DFT results

NbV7C8 (P3m1)
functional: PET-OMat-S (machine-learned potential)
elastic constant C11: 227.0 GPa
elastic constant C12: 398.6 GPa
elastic constant C13: 76.30 GPa
elastic constant C33: 258.9 GPa
elastic constant C44: 84.20 GPa

La3FeO6 (Cmc21), spins alternating (001) planes
functional: optB88-vdW
remark: doubtful: it includes the strain energy of another functional's geometry
energy relative to the ferromagnetic start: 0.07 meV per Fe atom

tetragonal Pd-Ni-Pt compound Pd4Ni4Pt (No. 139)
functional: GGA-PBEsol
volume: 12.9 Å³/atom

trigonal ordered MgS0.5Se0.25Te0.25 (No. 156), (0001) biaxial strain, ε_∥ = +2%, ε_⊥ = 0
functional: GW (G₀W₀@PBE)
computed smallest direct gap: 2.799 eV

Mn2W3Sn (Cmmm)
functional: r²SCAN
magnetic moment: 1.12 μB/atom

trigonal zirconium hafnium platinum selenide (Zr2Hf2PtSe10) (No. 156)
functional: vdW-DF-C09
remark: doubtful: it includes the strain energy of another functional's geometry
formation energy: -1.19 eV/atom

tetragonal CClP (No. 107), at 1.5 GPa
functional: PET-OMAD-S+D3(BJ) (machine-learned potential)
elastic constant C11: 9.61 GPa
elastic constant C12: 21.98 GPa
elastic constant C13: 7.84 GPa
elastic constant C33: 40.89 GPa
elastic constant C44: -3.65 GPa

Si4H8N2S2 (C2/c), -2% biaxial strain in the (100) plane
functional: HSE
computed smallest direct gap: 4.837 eV

orthorhombic RuMo3CN (No. 44)
functional: MACE-MPA-0 (machine-learned potential)
formation energy: -0.08 eV/atom

cubic yttrium carbide (YC12) (No. 225)
functional: OFR2
volume: 7.3 Å³/atom

hexagonal barium aluminum oxide (BaAl2O4) (No. 182), [0001] axis strained by +2.4%, remaining dimensions unchanged
functional: HSE
computed smallest direct gap: 5.707 eV
energy relative to the unstrained cell: 5.499 meV/atom
uniaxial stress, positive in tension: 5.074 GPa
experimental value: unstrained BaAl2O4 (P63): band gap 5.8 eV (approximate)

tetragonal Hf-Ni-Zn compound HfNi2Zn (No. 123)
functional: HSE
density of states within about 0.2 eV of the Fermi level: 0.436 states/eV per atom
mean Fermi velocity: 5.814 10⁵ m/s
shear modulus (Hill average): 55.64 GPa
Young's modulus (Hill average): 148.1 GPa
elastic constant C11: 205.8 GPa
elastic constant C12: 113.9 GPa

tetragonal Sc-Fe-Ga-Sn compound Sc2FeGa4Sn2 (No. 139), +0.75% (001) biaxial strain
functional: LDA
volume: 18.0 Å³/atom

triclinic C4H10N4S2 (No. 2), at 4 GPa
functional: TASK
remark: doubtful
hole mass (harmonic mean over directions): 2.232 m_e

Al5Ga3P4As4 (Cm)
functional: r²SCAN
formation energy: -0.36 eV/atom

orthorhombic Ag-Ga-Sn compound AgGa6Sn (No. 65), atomic ordering with Cmmm symmetry
functional: BEEF-vdW
remark: doubtful: it includes the strain energy of another functional's geometry
energy relative to the P4/mmm order: 1.297 meV/atom

NiAs-type NbS, at 7.5 GPa
functional: HSE
computed band gap: 0.00 eV

B1 YN, under uniaxial strain of +0.75% in the [001] direction
functional: GW (G₀W₀@HSE06)
computed band gap: 1.14 eV
experimental value: unstrained YN (Fm-3m): band gap 1.5 eV

CsBrCl6 (C2/m)
functional: LDA (VWN)
computed band gap: 1.53 eV

tetragonal Hf-Co-Pt compound Hf2Co2Pt (No. 127)
functional: HSE
computed band gap: 0.00 eV

orthorhombic strontium chromium oxide (Sr2Cr2O5) (No. 47), collinear AFM, moments changing sign from one (001) plane to the next
functional: LDA
remark: doubtful
magnetic moment: 0.07 μB/atom

orthorhombic platinum cobalt silicide (PtCo3Si8) (No. 65)
functional: r²SCAN
formation energy: -0.43 eV/atom

tetragonal Co-Ir compound Co3Ir4 (No. 139)
functional: MACE-MPA-0 (machine-learned potential)
formation energy: 0.05 eV/atom

tetragonal Cu-Ti-Al compound CuTi4Al5 (No. 123), shear strain of +2.25% between the [001] and [110] directions
functional: optB88-vdW
density of states within about 0.2 eV of the Fermi level: 0.736 states/eV per atom